Relaxed structures from a DFT study of a regular Si-O bond near the interface of monoclinic HfO2(001) on amorphous SiO2

They can include metastable forms and reference structures, such as a clean host or a free molecule. Learned potentials proposed many of the starting structures, and made any amorphous part.

A reaction's end (H3Hf50NO178Si39), relaxed in r2SCAN:
271
Lattice="11.4649 0 0 0.1224 11.5557 0 0 0 26.6217" pbc="T T T"
O 0.532 4.077 0.046
O 10.488 1.832 0.097
O 2.878 8.641 0.084
O 7.935 8.838 0.112
O 3.445 11.315 0.085
O 1.171 6.729 0.199
O 6.141 4.16 0.297
O 2.773 2.29 0.508
O 9.647 5.291 0.536
O 0.585 9.307 0.506
O 7.448 0.25 0.619
Hf 5.673 11.401 0.684
O 5.457 7.009 0.752
Hf 3.546 6.779 0.944
Hf 9.992 9.016 0.973
Hf 0.775 2.232 1.217
Hf 7.751 4.492 1.233
Hf 9.119 0.787 1.397
Hf 4.719 3.19 1.384
Hf 2.403 10.095 1.545
Hf 0.133 5.582 1.58
O 3.604 4.898 1.746
Hf 6.822 7.987 1.677
O 1.186 0.311 1.77
O 8.303 2.688 1.801
O 5.852 9.726 1.886
O 10.631 7.354 1.999
O 5.47 1.446 2.362
O 10.127 10.69 2.394
O 0.911 3.771 2.54
O 7.747 6.164 2.459
O 3.288 8.354 2.562
O 10.81 1.748 2.737
O 8.613 8.67 2.721
O 6.292 4.023 2.819
O 1.675 6.274 2.82
O 3.855 10.967 2.772
O 3.543 2.855 3.23
O 10.331 5.119 3.235
O 8.141 0.561 3.282
O 1.246 9.736 3.27
O 5.888 7.581 3.496
Hf 0.212 0.004 3.651
Hf 7.141 2.296 3.683
Hf 2.618 4.62 3.696
Hf 9.495 6.971 3.708
Hf 4.835 9.352 3.744
Hf 3.973 1.054 4.025
Hf 1.772 7.933 4.127
Hf 8.667 10.303 4.094
Hf 10.858 3.354 4.153
Hf 6.318 5.688 4.171
O 1.935 0.79 4.403
O 8.853 3.042 4.501
O 4.32 5.393 4.472
O 6.653 10.035 4.451
O 11.227 7.56 4.561
O 5.866 1.316 5.033
O 10.548 10.552 5.043
O 1.31 3.637 5.099
O 8.222 5.929 5.114
O 3.648 8.249 5.156
O 11.149 1.47 5.337
O 4.371 10.727 5.344
O 6.599 3.782 5.385
O 2.062 6.079 5.416
O 8.948 8.388 5.37
O 3.595 2.044 5.905
O 1.363 8.972 5.92
O 8.28 11.298 5.928
O 10.498 4.38 5.963
O 5.957 6.588 6.055
Hf 1.591 1.738 6.284
Hf 8.478 4.057 6.347
Hf 10.85 8.62 6.34
Hf 6.278 10.962 6.294
Hf 3.927 6.356 6.377
Hf 9.904 0.418 6.709
Hf 5.317 2.749 6.715
Hf 3.107 9.653 6.741
Hf 0.774 5.063 6.786
Hf 7.701 7.346 6.785
O 2.135 11.445 7.037
O 8.968 2.237 7.128
O 4.364 4.532 7.138
O 6.709 9.12 7.092
O 11.315 6.856 7.231
O 10.882 10.277 7.644
O 6.212 1.048 7.657
O 1.654 3.352 7.711
O 8.576 5.653 7.769
O 4.005 7.956 7.766
O 4.78 10.522 7.928
O 0.1 1.292 7.951
O 7.016 3.628 7.997
O 2.446 5.918 8.043
O 9.351 8.196 8.028
O 8.831 0.086 8.522
O 4.279 2.431 8.543
O 2.009 9.3 8.508
O 11.156 4.709 8.627
O 6.669 7.035 8.687
Hf 7.913 1.874 8.904
Hf 5.667 8.808 8.939
Hf 1.089 11.114 8.877
Hf 3.321 4.208 8.977
Hf 10.23 6.517 9.067
Hf 4.705 0.597 9.284
Hf 0.161 2.894 9.374
Hf 7.1 5.207 9.436
Hf 9.386 9.832 9.355
Hf 2.496 7.556 9.454
O 2.707 0.255 9.666
O 7.394 9.546 9.712
O 9.636 2.443 9.87
O 5.093 4.889 9.865
O 0.529 7.106 9.916
O 11.266 10.125 10.207
O 6.592 0.839 10.253
O 2.023 3.175 10.307
O 8.964 5.383 10.401
O 4.432 7.73 10.394
O 0.46 0.992 10.549
O 7.331 3.293 10.541
O 5.135 10.23 10.506
O 2.827 5.598 10.642
O 9.687 7.927 10.719
O 4.32 1.616 11.076
O 2.115 8.842 11.108
O 8.974 10.958 11.136
O 11.252 3.868 11.268
Hf 2.315 1.205 11.531
O 6.712 6.11 11.525
Hf 9.213 3.63 11.594
Hf 4.707 5.915 11.637
Hf 7.061 10.464 11.591
Hf 0.117 8.26 11.703
Hf 6.132 2.194 11.799
Hf 10.755 11.537 11.839
Hf 3.861 9.46 11.901
Hf 1.552 4.593 12.036
Hf 8.411 7.035 12.37
O 7.516 8.759 12.353
O 3.032 11.139 12.354
O 5.005 3.844 12.505
O 1.462 6.877 12.565
O 11.008 9.839 12.717
O 9.645 1.655 12.807
O 7.213 0.668 12.88
O 2.531 2.885 12.85
O 4.006 7.709 13.009
O 0.713 0.663 13.149
O 7.611 3.071 13.057
O 9.347 4.949 13.086
O 5.469 10.498 13.074
O 10.486 7.084 13.152
O 3.28 5.389 13.28
O 4.768 1.574 13.619
Si 3.99 3.081 13.552
Si 2.71 6.883 13.593
Si 8.252 1.702 13.653
O 0.467 4.794 13.673
Si 10.575 5.609 13.935
Si 5.041 0.022 14.241
O 1.607 9.818 14.267
O 8.094 6.961 14.353
Si 0.859 11.293 14.466
O 3.854 3.492 15.065
O 2.28 7.392 15.071
O 3.955 10.964 15.083
O 10.813 11.062 15.061
O 8.207 1.67 15.28
O 6.152 0.223 15.384
O 10.353 5.447 15.527
Si 1.591 8.787 15.537
O 8.94 9.179 15.525
H 0.731 3.657 15.582
O 1.575 0.401 15.713
Si 8.244 7.708 15.759
O 11.499 8.654 15.928
Si 10.343 9.808 15.993
Si 6.889 1.367 16.238
H 10.889 2.978 16.239
Si 2.937 11.082 16.316
O 5.987 2.717 16.416
N 0.372 3.271 16.449
O 6.776 7.86 16.4
Si 4.592 3.559 16.489
H 0.885 2.417 16.62
O 2.428 9.575 16.697
O 4.777 5.135 16.769
O 9.076 6.992 16.981
Si 10.269 5.898 17.083
O 3.529 2.933 17.521
O 0.193 6.585 17.548
O 10.239 10.356 17.493
O 3.479 0.284 17.567
O 7.199 0.771 17.708
O 4.588 7.69 17.655
Si 6.097 8.304 17.78
Si 4.223 6.128 17.93
O 6.314 9.894 17.869
O 2.648 5.968 18.137
O 9.947 4.797 18.271
Si 3.117 1.644 18.387
O 1.544 1.59 18.714
Si 7.032 11.067 18.722
Si 1.227 6.372 18.763
Si 10.069 10.581 19.07
O 5.021 5.636 19.247
O 6.68 7.683 19.176
O 8.471 10.668 19.372
O 10.731 0.372 19.477
O 1.381 7.735 19.609
O 4.022 1.723 19.703
Si 10.716 4.405 19.675
O 0.652 5.216 19.732
Si 0.393 1.462 19.852
O 11.052 2.848 19.913
O 10.766 9.367 19.892
O 5.958 11.358 19.892
Si 6.176 6.419 20.052
O 7.42 5.45 20.339
Si 0.751 8.922 20.478
O 1.819 10.155 20.453
Si 4.841 0.772 20.71
O 9.827 4.824 20.972
O 1.175 1.025 21.23
O 5.865 1.692 21.539
O 5.485 6.811 21.478
O 3.679 0.001 21.574
Si 8.356 5 21.578
Si 2.192 11.257 21.599
O 5.232 4.179 21.978
O 0.567 8.48 22.033
O 7.763 3.585 22.17
Si 6.261 2.993 22.386
Si 5.042 5.686 22.556
O 8.313 6.176 22.721
O 1.71 10.612 23.03
O 3.548 5.818 23.093
Si 0.746 9.326 23.4
O 6.065 2.482 23.92
O 6.002 5.808 23.856
O 10.768 9.795 23.941
Si 7.39 6.586 24.008
O 10.124 0.688 24.321
O 7.105 8.15 24.265
O 11.24 2.974 24.408
O 1.698 4.69 24.352
O 8.273 10.399 24.493
O 3.53 1.425 24.584
Si 3.213 5.175 24.552
O 1.333 8.395 24.586
O 10.692 5.486 24.756
Si 9.803 10.752 24.794
Si 4.803 2.429 24.905
O 4.125 3.884 24.936
Si 0.326 4.351 25.058
Si 11.088 1.6 25.198
O 8.128 6.011 25.34
Si 7.266 9.405 25.296
O 1.122 1.054 25.662
O 3.45 6.226 25.699
O 5.935 10.193 25.717
Si 9.679 6.204 25.784
Si 2.755 1.085 25.972
O 10.133 7.716 26.002
Si 1.378 8.212 26.186
O 5.209 1.825 26.375
O 9.971 10.758 26.413

A reaction's end (H3Hf50NO178Si39), relaxed in r2SCAN:
271
Lattice="11.4649 0 0 0.1224 11.5557 0 0 0 26.6217" pbc="T T T"
O 10.49 1.828 0.1
O 0.518 4.082 0.054
O 2.875 8.652 0.084
O 7.927 8.835 0.1
O 3.45 11.326 0.094
O 1.177 6.732 0.201
O 6.146 4.173 0.303
O 2.773 2.303 0.515
O 9.625 5.305 0.513
O 0.582 9.31 0.515
O 7.452 0.25 0.619
Hf 5.676 11.406 0.687
O 5.453 7.017 0.754
Hf 3.542 6.787 0.937
Hf 9.986 9.021 0.972
Hf 0.774 2.237 1.225
Hf 7.754 4.498 1.244
Hf 9.117 0.794 1.405
Hf 4.723 3.202 1.397
Hf 0.124 5.59 1.583
Hf 2.402 10.102 1.554
O 3.596 4.906 1.74
Hf 6.816 7.997 1.679
O 1.187 0.319 1.776
O 8.303 2.693 1.806
O 5.842 9.735 1.885
O 10.623 7.36 1.996
O 5.468 1.45 2.37
O 10.125 10.697 2.395
O 0.908 3.779 2.544
O 7.74 6.175 2.458
O 3.284 8.357 2.564
O 10.809 1.754 2.742
O 8.608 8.681 2.719
O 6.289 4.028 2.824
O 1.66 6.282 2.825
O 3.848 10.973 2.787
O 3.547 2.869 3.242
O 10.316 5.123 3.223
O 8.139 0.572 3.284
O 1.242 9.746 3.277
O 5.894 7.599 3.503
Hf 0.206 0.012 3.661
Hf 7.139 2.303 3.692
Hf 2.616 4.635 3.7
Hf 9.491 6.984 3.712
Hf 4.833 9.363 3.756
Hf 3.967 1.063 4.037
Hf 1.769 7.943 4.136
Hf 8.661 10.314 4.102
Hf 10.859 3.365 4.156
Hf 6.316 5.7 4.173
O 1.93 0.799 4.411
O 6.644 10.064 4.45
O 8.852 3.047 4.506
O 4.315 5.425 4.457
O 11.222 7.572 4.569
O 5.862 1.332 5.044
O 1.312 3.65 5.099
O 8.218 5.95 5.107
O 10.544 10.568 5.053
O 3.644 8.265 5.161
O 11.145 1.488 5.348
O 6.596 3.795 5.386
O 2.062 6.097 5.419
O 8.947 8.415 5.367
O 4.365 10.738 5.362
O 3.593 2.033 5.921
O 10.497 4.408 5.948
O 1.363 8.991 5.933
O 8.271 11.323 5.926
O 5.953 6.591 6.059
Hf 1.589 1.746 6.295
Hf 8.479 4.061 6.347
Hf 10.847 8.644 6.349
Hf 6.269 10.993 6.306
Hf 3.926 6.375 6.379
Hf 9.885 0.444 6.726
Hf 5.313 2.763 6.723
Hf 0.775 5.072 6.784
Hf 7.693 7.38 6.779
Hf 3.105 9.669 6.76
O 4.313 4.521 7.091
O 6.693 9.153 7.073
O 2.132 11.46 7.062
O 8.966 2.261 7.151
O 11.339 6.882 7.245
O 6.202 1.064 7.684
O 1.648 3.358 7.709
O 8.579 5.675 7.748
O 10.871 10.299 7.662
O 4.003 7.973 7.765
O 0.088 1.296 7.966
O 7.013 3.64 7.989
O 9.357 8.213 8.025
O 4.768 10.559 7.965
O 2.444 5.934 8.062
O 8.803 0.112 8.524
O 2.009 9.317 8.544
O 4.293 2.467 8.572
O 11.14 4.709 8.591
O 6.702 7.105 8.661
Hf 7.857 1.891 8.946
Hf 5.675 8.862 8.947
Hf 1.101 11.142 8.909
Hf 3.331 4.233 8.975
Hf 10.249 6.53 9.062
Hf 4.69 0.633 9.351
Hf 0.121 2.894 9.355
Hf 7.143 5.253 9.381
Hf 9.394 9.864 9.352
Hf 2.514 7.571 9.466
O 2.687 0.31 9.709
O 5.11 5.037 9.691
O 7.393 9.611 9.699
O 9.592 2.44 9.884
O 0.555 7.035 9.977
O 11.287 10.139 10.227
O 6.532 0.942 10.336
O 1.975 3.235 10.301
O 8.996 5.399 10.368
O 4.427 7.844 10.377
O 0.454 1.033 10.593
O 7.284 3.374 10.57
O 5.133 10.285 10.564
O 2.881 5.624 10.69
O 9.722 7.957 10.704
O 4.23 1.704 11.128
O 8.993 10.999 11.11
O 11.162 3.926 11.182
O 2.118 8.798 11.165
O 6.789 6.238 11.386
Hf 2.309 1.238 11.626
Hf 9.127 3.619 11.59
Hf 4.83 5.903 11.552
Hf 7.067 10.533 11.599
Hf 0.138 8.269 11.722
Hf 5.938 2.415 11.931
Hf 1.415 4.649 11.863
Hf 3.893 9.397 11.939
Hf 10.757 11.545 11.857
O 5.044 4.117 12.307
Hf 8.443 7.095 12.31
O 7.605 8.826 12.332
O 3.054 11.1 12.322
O 1.459 6.818 12.614
O 11.012 9.84 12.743
O 9.637 1.663 12.807
O 2.226 3.01 12.928
O 7.246 0.542 12.967
O 3.984 7.432 12.997
O 7.577 3.013 13.109
O 9.251 4.978 13.065
O 10.492 7.081 13.14
O 0.738 0.664 13.179
O 5.497 10.256 13.155
O 0.345 4.736 13.563
O 4.907 1.298 13.666
Si 8.238 1.631 13.658
Si 2.644 6.802 13.702
O 2.934 5.208 13.848
Si 10.504 5.597 13.897
H 4.432 1.972 14.239
O 8.138 6.997 14.321
O 1.621 9.833 14.311
Si 5.296 11.34 14.33
Si 2.456 3.717 14.407
Si 0.903 11.317 14.502
O 3.854 3.086 15.011
O 2.27 7.443 15.136
O 10.866 11.108 15.118
O 4.045 10.809 15.189
O 8.227 1.6 15.296
O 10.401 5.392 15.517
O 8.94 9.231 15.519
O 6.391 11.553 15.49
H 0.422 3.843 15.581
Si 1.561 8.819 15.588
O 1.687 0.43 15.701
N 1.39 3.595 15.682
Si 8.266 7.747 15.717
O 11.466 8.668 15.946
Si 10.338 9.848 16.008
Si 6.941 1.242 16.258
O 5.982 2.574 16.378
H 1.565 2.946 16.429
Si 4.595 3.41 16.434
O 6.798 7.875 16.357
Si 2.979 11.05 16.358
O 4.665 5.022 16.577
O 2.362 9.595 16.777
O 9.105 7.008 16.935
Si 10.287 5.918 17.051
O 0.224 6.58 17.527
O 10.213 10.375 17.514
O 3.508 0.244 17.623
O 3.586 2.883 17.573
O 4.611 7.593 17.56
Si 6.101 8.251 17.745
O 7.23 0.721 17.765
Si 4.233 6.026 17.8
O 6.307 9.836 17.923
O 2.669 5.925 18.119
O 10.03 4.753 18.2
Si 3.138 1.601 18.435
O 1.544 1.614 18.688
Si 1.259 6.367 18.747
Si 7.039 11.011 18.765
O 5.103 5.479 19.05
O 6.68 7.583 19.116
Si 10.073 10.565 19.097
O 8.477 10.616 19.426
O 10.739 0.358 19.505
O 1.416 7.722 19.6
Si 10.734 4.398 19.658
O 0.671 5.207 19.708
Si 0.408 1.449 19.849
O 4.005 1.681 19.771
O 11.07 2.841 19.898
O 10.8 9.345 19.882
O 5.956 11.315 19.924
Si 6.16 6.301 19.952
O 7.409 5.362 20.299
Si 0.783 8.907 20.477
O 1.847 10.142 20.459
Si 4.858 0.732 20.758
O 9.823 4.826 20.928
O 1.215 1.019 21.212
O 5.388 6.703 21.331
O 5.903 1.65 21.564
Si 8.354 4.985 21.554
Si 2.209 11.241 21.613
O 3.822 11.52 21.628
O 5.228 4.121 21.974
O 0.589 8.464 22.03
O 7.777 3.58 22.185
Si 6.282 2.965 22.403
Si 5.017 5.644 22.5
O 8.308 6.202 22.649
O 1.694 10.61 23.034
O 3.537 5.784 23.071
Si 0.736 9.317 23.4
O 6.003 5.846 23.766
O 6.085 2.471 23.939
Si 7.395 6.612 23.95
O 10.75 9.784 23.917
O 7.106 8.171 24.234
O 10.141 0.682 24.316
O 11.233 2.978 24.415
O 1.711 4.668 24.371
O 8.269 10.414 24.49
O 3.539 1.437 24.595
Si 3.222 5.174 24.55
O 1.322 8.397 24.591
O 10.709 5.499 24.749
Si 9.804 10.75 24.787
Si 4.816 2.435 24.919
O 4.155 3.898 24.933
Si 0.327 4.353 25.066
Si 11.092 1.6 25.202
O 8.14 6.022 25.267
Si 7.262 9.413 25.287
O 1.129 1.061 25.663
O 3.458 6.242 25.681
O 5.932 10.201 25.712
Si 9.675 6.215 25.761
Si 2.759 1.095 25.982
O 10.131 7.724 25.995
Si 1.374 8.218 26.193
O 5.215 1.835 26.389
O 9.975 10.752 26.404

A reaction's end (H3Hf50NO178Si39), relaxed in r2SCAN:
271
Lattice="11.4649 0 0 0.1224 11.5557 0 0 0 26.6217" pbc="T T T"
O 0.535 4.074 0.048
O 10.491 1.829 0.1
O 2.882 8.635 0.086
O 7.938 8.835 0.111
O 3.449 11.312 0.086
O 1.173 6.725 0.198
O 6.147 4.155 0.296
O 2.777 2.289 0.505
O 9.649 5.288 0.532
O 0.59 9.304 0.508
O 7.452 0.245 0.617
O 5.46 7.009 0.743
Hf 5.677 11.399 0.689
Hf 3.551 6.774 0.947
Hf 9.996 9.012 0.974
Hf 0.778 2.227 1.22
Hf 7.756 4.486 1.235
Hf 9.121 0.782 1.4
Hf 4.725 3.184 1.383
Hf 2.408 10.091 1.549
Hf 0.137 5.577 1.583
Hf 6.823 7.982 1.677
O 1.193 0.308 1.771
O 8.308 2.683 1.802
O 3.615 4.894 1.75
O 5.855 9.722 1.886
O 10.634 7.349 1.996
O 5.473 1.44 2.356
O 10.132 10.684 2.393
O 0.916 3.765 2.541
O 7.749 6.159 2.457
O 3.292 8.347 2.564
O 10.815 1.741 2.737
O 8.616 8.663 2.718
O 6.296 4.014 2.819
O 1.681 6.266 2.822
O 3.861 10.962 2.773
O 3.546 2.847 3.227
O 10.334 5.112 3.232
O 8.143 0.555 3.281
O 1.251 9.731 3.271
O 5.886 7.571 3.491
Hf 0.218 -0.001 3.653
Hf 7.146 2.291 3.688
Hf 2.624 4.611 3.699
Hf 9.497 6.965 3.707
Hf 4.838 9.345 3.748
Hf 3.977 1.048 4.03
Hf 1.777 7.927 4.13
Hf 8.67 10.297 4.093
Hf 10.862 3.349 4.156
Hf 6.32 5.681 4.172
O 1.941 0.783 4.406
O 8.857 3.036 4.501
O 4.325 5.373 4.485
O 6.657 10.025 4.45
O 11.231 7.554 4.556
O 5.868 1.311 5.03
O 10.552 10.547 5.04
O 1.317 3.63 5.1
O 8.224 5.923 5.109
O 3.654 8.241 5.162
O 11.155 1.465 5.334
O 4.374 10.719 5.346
O 6.603 3.777 5.389
O 2.071 6.072 5.424
O 8.952 8.383 5.366
O 3.6 2.043 5.91
O 1.365 8.966 5.918
O 8.282 11.294 5.921
O 10.505 4.371 5.963
O 5.958 6.588 6.047
Hf 1.596 1.731 6.291
Hf 10.853 8.61 6.337
Hf 6.281 10.953 6.294
Hf 8.482 4.053 6.351
Hf 3.933 6.345 6.388
Hf 9.908 0.414 6.703
Hf 5.322 2.747 6.726
Hf 3.109 9.639 6.748
Hf 0.787 5.045 6.79
Hf 7.701 7.342 6.783
O 2.14 11.434 7.037
O 8.974 2.232 7.126
O 6.714 9.118 7.096
O 4.387 4.536 7.17
O 11.319 6.842 7.219
O 10.88 10.269 7.638
O 6.208 1.039 7.652
O 1.659 3.337 7.717
O 8.58 5.652 7.761
O 4.009 7.939 7.781
O 0.102 1.278 7.946
O 4.779 10.507 7.93
O 7.023 3.616 8.001
O 9.355 8.189 8.024
O 2.452 5.902 8.064
O 8.823 0.079 8.51
O 2.011 9.28 8.508
O 4.287 2.428 8.558
O 11.162 4.699 8.62
O 6.66 7.028 8.668
Hf 7.915 1.874 8.903
Hf 5.661 8.797 8.948
Hf 1.088 11.094 8.87
Hf 3.356 4.218 9.023
Hf 10.241 6.503 9.049
Hf 4.699 0.584 9.279
Hf 9.373 9.833 9.338
Hf 0.169 2.884 9.369
Hf 7.094 5.218 9.452
Hf 2.514 7.531 9.479
O 2.701 0.236 9.664
O 7.389 9.532 9.714
O 9.64 2.43 9.868
O 5.116 4.862 9.926
O 0.524 7.113 9.905
O 6.586 0.838 10.242
O 11.248 10.12 10.201
O 2.028 3.174 10.315
O 8.999 5.37 10.386
O 4.445 7.742 10.432
O 0.453 0.979 10.535
O 5.134 10.237 10.509
O 7.348 3.281 10.551
O 2.854 5.606 10.679
O 9.673 7.932 10.715
O 4.31 1.578 11.084
O 2.1 8.861 11.096
O 8.952 10.963 11.122
O 11.244 3.853 11.257
O 6.787 6.131 11.438
Hf 2.3 1.183 11.525
Hf 9.222 3.632 11.59
Hf 7.045 10.461 11.585
Hf 0.111 8.285 11.679
Hf 6.117 2.192 11.78
Hf 4.777 5.914 11.773
Hf 10.727 11.547 11.823
Hf 3.845 9.454 11.899
Hf 1.555 4.583 12.034
Hf 8.466 7.067 12.317
O 7.497 8.752 12.353
O 3.016 11.13 12.376
O 4.927 3.782 12.487
O 1.411 6.89 12.525
O 10.965 9.851 12.708
O 9.606 1.674 12.797
O 7.187 0.673 12.871
O 2.486 2.841 12.867
O 3.912 7.736 13.04
O 0.682 0.666 13.127
O 7.557 3.088 13.084
O 9.3 4.97 13.098
O 10.491 7.081 13.132
O 5.462 10.463 13.084
O 3.165 5.38 13.313
O 4.725 1.521 13.638
Si 3.948 3.007 13.55
O 0.432 4.78 13.643
Si 2.62 6.885 13.584
Si 8.216 1.714 13.65
Si 10.562 5.607 13.928
N 5.734 5.892 13.906
H 6.47 5.191 13.962
H 6.166 6.754 14.229
O 1.551 9.82 14.266
Si 5.138 11.532 14.251
O 8.2 7.065 14.365
Si 0.834 11.311 14.451
H 5.048 5.643 14.611
O 3.875 3.493 15.048
O 2.176 7.383 15.067
O 3.947 10.892 15.103
O 10.788 11.107 15.058
O 8.175 1.66 15.276
O 6.129 0.196 15.392
O 10.395 5.439 15.54
Si 1.518 8.792 15.534
O 1.576 0.42 15.675
O 8.886 9.287 15.656
Si 8.284 7.77 15.79
O 11.425 8.686 15.939
Si 10.327 9.892 16.036
Si 6.87 1.34 16.236
Si 2.897 11.065 16.302
O 5.958 2.684 16.442
O 6.784 7.818 16.396
Si 4.561 3.519 16.496
O 2.358 9.571 16.697
O 4.755 5.102 16.775
O 9.108 7.024 17.001
Si 10.294 5.928 17.075
O 3.47 2.917 17.507
O 0.222 6.608 17.548
O 10.313 10.473 17.528
O 3.43 0.264 17.561
O 4.588 7.666 17.627
O 7.199 0.749 17.704
Si 6.093 8.287 17.769
Si 4.218 6.111 17.935
O 6.312 9.875 17.854
O 10.035 4.773 18.232
O 2.647 5.959 18.153
Si 3.061 1.623 18.373
O 1.488 1.596 18.706
Si 7.025 11.048 18.715
Si 1.24 6.412 18.781
Si 10.071 10.614 19.106
O 5.019 5.625 19.247
O 6.667 7.676 19.171
O 8.463 10.644 19.365
O 10.685 0.405 19.599
O 1.411 7.779 19.606
O 3.982 1.7 19.68
Si 10.732 4.435 19.693
O 0.656 5.266 19.757
Si 0.384 1.481 19.893
O 11.077 2.887 19.949
O 10.775 9.38 19.893
O 5.942 11.346 19.876
Si 6.166 6.418 20.056
O 7.413 5.451 20.333
Si 0.764 8.955 20.484
O 1.818 10.197 20.459
Si 4.833 0.775 20.688
O 9.815 4.862 20.959
O 1.204 1.063 21.253
O 5.868 1.717 21.482
O 5.475 6.815 21.477
O 3.693 0.013 21.588
Si 8.346 5.011 21.578
Si 2.205 11.282 21.618
O 5.231 4.188 21.973
O 0.586 8.497 22.032
O 7.761 3.591 22.163
Si 6.257 2.995 22.368
Si 5.037 5.69 22.561
O 8.303 6.188 22.715
O 1.718 10.626 23.042
O 3.543 5.821 23.096
Si 0.755 9.335 23.407
O 6.053 2.456 23.89
O 6 5.813 23.856
O 10.773 9.798 23.937
Si 7.388 6.593 24.011
O 10.125 0.687 24.323
O 7.101 8.155 24.266
O 11.239 2.97 24.41
O 1.701 4.678 24.351
O 8.276 10.396 24.492
O 3.525 1.417 24.581
Si 3.213 5.167 24.553
O 1.34 8.399 24.588
O 10.697 5.484 24.754
Si 9.805 10.75 24.795
Si 4.803 2.417 24.894
O 4.135 3.877 24.916
Si 0.328 4.347 25.061
Si 11.089 1.597 25.201
O 8.133 6.012 25.334
Si 7.267 9.407 25.299
O 1.123 1.049 25.663
O 3.45 6.211 25.704
O 5.936 10.195 25.716
Si 9.684 6.203 25.783
Si 2.756 1.08 25.973
O 10.137 7.715 25.998
Si 1.382 8.209 26.189
O 5.215 1.821 26.364
O 9.976 10.753 26.413
